vysotskite (palladium sulfide) (P42/m), N incorporated on the S sublattice (N_S), site fraction 1/16 by r2SCAN+D3(BJ)-ATM -> substitution energy 3.60 eV
LaIrGe2Si (100) surface (I4mm), film thickness 8.8 Å by vdW-DF2 -> work function 4.09 eV